compound; space group; functional; result
Mn2MoAl; P4/mmm; r²SCAN + SOC; "magnetocrystalline anisotropy constant 0.33 MJ/m³; magnetocrystalline anisotropy energy 0.059 meV per magnetic atom; μ₀H_K 0.77 T; magnetic hardness parameter 0.60; theoretical maximum energy product 228 kJ/m³"
VFe3Co; P21/m; r²SCAN + SOC; "magnetocrystalline anisotropy constant 0.023 MJ/m³; magnetocrystalline anisotropy energy 0.0017 meV per magnetic atom"
V5MoCr6; Cmmm; r²SCAN + SOC; "magnetocrystalline anisotropy constant 0.0059 MJ/m³; magnetocrystalline anisotropy energy 0.0005 meV per magnetic atom"
CaCu5-type ThFe5; -; r²SCAN + SOC; "magnetocrystalline anisotropy constant 21.1 MJ/m³; magnetocrystalline anisotropy energy 2.4 meV per magnetic atom; μ₀H_K 36 T"
Sc2CoCu; P4/mmm; r²SCAN + SOC; "magnetocrystalline anisotropy constant -0.097 MJ/m³; magnetocrystalline anisotropy energy -0.040 meV per magnetic atom"
Ta4FeRu3; I4/mmm; r²SCAN + SOC; "magnetocrystalline anisotropy constant -0.19 MJ/m³; magnetocrystalline anisotropy energy -0.15 meV per magnetic atom"
Mn2NiRh9; P4/mmm; r²SCAN + SOC; "magnetocrystalline anisotropy constant -0.36 MJ/m³; magnetocrystalline anisotropy energy -0.12 meV per magnetic atom"
HfTiMoCo; F-43m; r²SCAN + SOC; "magnetocrystalline anisotropy constant 1.89 MJ/m³; magnetocrystalline anisotropy energy 0.73 meV per magnetic atom"
TaCo2Ni; I-4m2; r²SCAN + SOC; "magnetocrystalline anisotropy constant 0.099 MJ/m³; magnetocrystalline anisotropy energy 0.015 meV per magnetic atom; μ₀H_K 0.49 T; magnetic hardness parameter 0.69; theoretical maximum energy product 51 kJ/m³"
Nb3Mo2Fe; Cmmm; r²SCAN + SOC; "magnetocrystalline anisotropy constant 0.14 MJ/m³; magnetocrystalline anisotropy energy 0.087 meV per magnetic atom"
Zr3Co2RhGa3; P-62m; r²SCAN + SOC; "magnetocrystalline anisotropy constant 0.19 MJ/m³; magnetocrystalline anisotropy energy 0.086 meV per magnetic atom"
V3As2; P4/m; r²SCAN + SOC; "magnetocrystalline anisotropy constant -0.020 MJ/m³; magnetocrystalline anisotropy energy -0.0032 meV per magnetic atom"
Li4MnSc3S8; R-3m; r²SCAN + SOC; "magnetocrystalline anisotropy constant 0.0030 MJ/m³; magnetocrystalline anisotropy energy 0.0053 meV per magnetic atom"
VRh4Ge2; R-3m; r²SCAN + SOC; "magnetocrystalline anisotropy constant 0.052 MJ/m³; magnetocrystalline anisotropy energy 0.033 meV per magnetic atom"
Li4Ca3Cr2N6; C2/m; r²SCAN + SOC; "magnetocrystalline anisotropy constant 0.010 MJ/m³; magnetocrystalline anisotropy energy 0.0055 meV per magnetic atom"
T-gadolinium tantalate; -; r²SCAN + SOC; "magnetocrystalline anisotropy constant 0.058 MJ/m³; magnetocrystalline anisotropy energy 0.028 meV per magnetic atom"
Cr5Al8; R3m; r²SCAN + SOC; "magnetocrystalline anisotropy constant -0.016 MJ/m³; magnetocrystalline anisotropy energy -0.0039 meV per magnetic atom"
LaNiRhSi2; I-4m2; r²SCAN + SOC; "magnetocrystalline anisotropy constant -0.32 MJ/m³; magnetocrystalline anisotropy energy -0.086 meV per magnetic atom"
ZrFeGe2; P4/nmm; r²SCAN + SOC; "magnetocrystalline anisotropy constant -0.54 MJ/m³; magnetocrystalline anisotropy energy -0.23 meV per magnetic atom"
Fe6RhIr; P4/mmm; r²SCAN + SOC; "magnetocrystalline anisotropy constant -1.17 MJ/m³; magnetocrystalline anisotropy energy -0.12 meV per magnetic atom"
MnFeRu2; P4/mmm; r²SCAN + SOC; "magnetocrystalline anisotropy constant 0.94 MJ/m³; magnetocrystalline anisotropy energy 0.16 meV per magnetic atom"
MnFe; Pmmn; r²SCAN + SOC; "magnetocrystalline anisotropy constant 0.053 MJ/m³; magnetocrystalline anisotropy energy 0.0042 meV per magnetic atom"
AlB2-type manganese diboride; -; r²SCAN + SOC; "magnetocrystalline anisotropy constant -0.85 MJ/m³; magnetocrystalline anisotropy energy -0.12 meV per magnetic atom"
SrMnCuAs2; I-4m2; r²SCAN + SOC; "magnetocrystalline anisotropy constant -0.048 MJ/m³; magnetocrystalline anisotropy energy -0.031 meV per magnetic atom"